Computed values

When an O atom (neighbours Ga at 1.85 Å (which has 5 O), Zn at 1.94 Å (4 O), In at 2.27 Å (5 O)) in a-InGaZnO (In:Ga:Zn = 1:2:1) (defect-free, quenched sample 6, 1 eV broadening, energy scale calibrated to ZnO's measured peak) is calculated with LAK with a full core hole on r²SCAN geometries (remark: such values missed their lab check; a learned potential made the glass), the rising-edge energy at 0.25 Mb in the O K-edge absorption spectrum is 531.57 eV, the O K-edge XAS centroid (528–548 eV) is 538.06 eV, the oxygen K-edge absorption peak energy (1st of 3 peaks) is 534.0 eV, the position of the 2nd of 3 oxygen K-edge absorption peaks is 535.8 eV and the O K-edge absorption peak energy (3rd of 3 peaks) is 537.5 eV.

We ran LAK with a full core hole on r²SCAN geometries on an O atom (of a hydroxyl; neighbours In at 2.11 Å (which has 5 O), In at 2.25 Å (5 O), In at 2.31 Å (6 O); H at 0.989 Å; 0.99 Å from the defect) at interstitial H (charge +1; as a hydroxyl; nearest metals In at 2.5 Å, In at 2.6 Å, Ga at 2.6 Å, In at 2.6 Å and In at 2.7 Å) in amorphous In-Ga-O with In:Ga = 2:1 (1 eV broadening, energy scale calibrated to ZnO's measured peak) (remark: such values missed their lab check; a learned potential made the glass) and found that its rising-edge energy at 0.25 Mb in the O K-edge absorption spectrum is 533.67 eV, its O K-edge XAS centroid (528–548 eV) is 539.27 eV, its oxygen K-edge absorption peak energy (1st of 3 peaks) is 534.8 eV, its position of the 2nd of 3 oxygen K-edge absorption peaks is 537.3 eV and its O K-edge absorption peak energy (3rd of 3 peaks) is 540.1 eV.

When an O atom (of a hydroxyl; neighbours Ga at 1.91 Å (which has 5 O), Zn at 1.93 Å (4 O); H at 0.984 Å; 0.98 Å from the defect) at interstitial H (charge +1; as a hydroxyl; nearest metals Ga at 2.4 Å, Ga at 2.5 Å, Zn at 2.5 Å, Ga at 2.6 Å and Ga at 3.4 Å) in amorphous Ga-Zn-O with Ga:Zn = 2:1 (1 eV broadening, energy scale calibrated to ZnO's measured peak) is calculated with r²SCAN with a full core hole (remark: such values missed their lab check; a learned potential made the glass; includes a lasting rearrangement of the glass), the rising-edge energy at 0.25 Mb in the O K-edge absorption spectrum is 533.85 eV, the O K-edge XAS centroid (528–548 eV) is 539.96 eV, the oxygen K-edge absorption peak energy (1st of 4 peaks) is 537.2 eV, the position of the 2nd of 4 oxygen K-edge absorption peaks is 540.4 eV, the O K-edge absorption peak energy (3rd of 4 peaks) is 542.7 eV and the energy of the 4th of 4 peaks in the oxygen K-edge X-ray absorption spectrum is 546.6 eV.

When an O atom (neighbours Zn at 2.01 Å (which has 4 O), Zn at 2.04 Å (5 O), In at 2.12 Å (5 O), In at 2.15 Å (5 O); 2.12 Å from the defect) at an O vacancy (charge +2; the missing O was bonded to 1 In, 1 Ga and 2 Zn; nearest metals Zn at 1.8 Å, In at 2.1 Å, Zn at 2.5 Å, Ga at 2.7 Å and Zn at 3.1 Å) in amorphous In-Ga-Zn oxide (In:Ga:Zn = 2:1:3) (1 eV broadening, energy scale calibrated to ZnO's measured peak) is calculated with r²SCAN with a full core hole (remark: such values missed their lab check; a learned potential made the glass; includes a lasting rearrangement of the glass), the rising-edge energy at 0.25 Mb in the O K-edge absorption spectrum is 531.26 eV, the O K-edge XAS centroid (528–548 eV) is 538.77 eV, the oxygen K-edge absorption peak energy (1st of 5 peaks) is 532.4 eV, the position of the 2nd of 5 oxygen K-edge absorption peaks is 534.3 eV, the O K-edge absorption peak energy (3rd of 5 peaks) is 538.3 eV and the energy of the 4th of 5 peaks in the oxygen K-edge X-ray absorption spectrum is 543.5 eV.

We ran r²SCAN with half a core hole on an O atom (neighbours Zn at 1.91 Å (which has 3 O), Ga at 1.93 Å (4 O), Zn at 2.12 Å (4 O), In at 2.26 Å (5 O); 2.48 Å from the defect) at an O vacancy (charge +2; the missing O was bonded to 2 In and 1 Zn; nearest metals In at 2.2 Å, In at 2.4 Å, Zn at 2.6 Å, Zn at 3.7 Å and Zn at 3.7 Å) in amorphous InGaZnO₄ with a low mass density of 5.53 g cm⁻³ (1 eV broadening, energy scale calibrated to ZnO's measured peak) (remark: such values missed their lab check; a learned potential made the glass) and found that its rising-edge energy at 0.25 Mb in the O K-edge absorption spectrum is 531.99 eV, its O K-edge XAS centroid (528–548 eV) is 538.54 eV, its oxygen K-edge absorption peak energy (1st of 2 peaks) is 535.2 eV and its position of the 2nd of 2 oxygen K-edge absorption peaks is 539.2 eV.

When an O atom (neighbours Ga at 1.84 Å (which has 4 O), Zn at 2.11 Å (5 O), In at 2.18 Å (6 O), In at 2.20 Å (6 O)) in a-InGaZnO (In:Ga:Zn = 3:2:1) (defect-free, quenched sample 5, 1 eV broadening, energy scale calibrated to ZnO's measured peak) is calculated with r²SCAN with half a core hole (remark: such values missed their lab check; a learned potential made the glass), the rising-edge energy at 0.25 Mb in the O K-edge absorption spectrum is 532.15 eV, the O K-edge XAS centroid (528–548 eV) is 538.78 eV, the oxygen K-edge absorption peak energy (1st of 3 peaks) is 536.6 eV, the position of the 2nd of 3 oxygen K-edge absorption peaks is 541.3 eV and the O K-edge absorption peak energy (3rd of 3 peaks) is 545.1 eV.

We ran r²SCAN with half a core hole on an O atom (of a hydroxyl; neighbours Zn at 2.01 Å (which has 4 O), Zn at 2.01 Å (4 O), Zn at 2.04 Å (4 O); H at 0.977 Å; 0.98 Å from the defect) at interstitial H (charge +1; as a hydroxyl; nearest metals Zn at 2.4 Å, Zn at 2.5 Å, Zn at 2.6 Å, Zn at 2.6 Å and Ga at 2.8 Å) in amorphous Ga-Zn-O with Ga:Zn = 1:5 (1 eV broadening, energy scale calibrated to ZnO's measured peak) (remark: such values missed their lab check; a learned potential made the glass) and found that its rising-edge energy at 0.25 Mb in the O K-edge absorption spectrum is 534.20 eV, its O K-edge XAS centroid (528–548 eV) is 540.29 eV, its oxygen K-edge absorption peak energy (1st of 2 peaks) is 536.5 eV and its position of the 2nd of 2 oxygen K-edge absorption peaks is 539.6 eV.

We ran LAK with a full core hole on r²SCAN geometries on an O atom (neighbours Ga at 1.86 Å (which has 4 O), In at 2.06 Å (4 O), In at 2.18 Å (6 O)) in a-InGaZnO (In:Ga:Zn = 3:1:1) (defect-free, quenched sample 5, 1 eV broadening, energy scale calibrated to ZnO's measured peak) (remark: such values missed their lab check; a learned potential made the glass) and found that its rising-edge energy at 0.25 Mb in the O K-edge absorption spectrum is 531.61 eV, its O K-edge XAS centroid (528–548 eV) is 538.16 eV, its oxygen K-edge absorption peak energy (1st of 3 peaks) is 535.1 eV, its position of the 2nd of 3 oxygen K-edge absorption peaks is 537.2 eV and its O K-edge absorption peak energy (3rd of 3 peaks) is 539.9 eV.